First-principles data

When 2H-stacked WS2 (P63/mmc) in which vanadium substitutes for 3.12% of the tungsten atoms (impurity density 5.7×10²⁰ cm⁻³) (bulk layered crystal, periodic array of neutral dopants, at the undoped r2SCAN+rVV10 lattice, no spin-orbit coupling) is calculated with TASK on r²SCAN+rVV10 geometries (remark: not checked against measurements), the centroid of the V d resonance in the conduction band with respect to the VBM is 1.83 eV, the E_min − E_VBM for the V d level in the conduction band is 1.60 eV, the energy above the valence band edge of the top of the V d level in the conduction band is 1.94 eV, the filling factor of the V d level inside the conduction band (CB) is 0.0 % and the weight on the V site of the V d level in the CB is 32 %.